According to GAM, a Ge2Ti(0001) slab in P6222 (film thickness 11.3 Å) has a work function φ of 3.8 eV.